According to DD-PBE0 on HSE06 geometries, Ge_{Si}–Zn_{Si} in diamond cubic Si (space group No. 227) (charge 0, spin 1, about Cs symmetry, nucleus: Si with 1 Zn at 2.33 Å and 3 Si at 2.34 Å, 3.98 Å from the atom with the most spin) (remark: the ground state is unsure; rough, as it's sensitive to the k-mesh; the isotropic part lacks core polarization) has an isotropic ²⁹Si hyperfine coupling a of 7.98 MHz and an axial ²⁹Si hyperfine coupling b (A∥ = a + 2b) of 0.69 MHz.